Simulation summary

1. Er₂NiSn₆ (Cmmm): r2SCAN avg. Bader vol. (Er) 17.6 Å³, avg. Bader vol. (Ni) 15.0 Å³, avg. Bader vol. (Sn) 27.2 Å³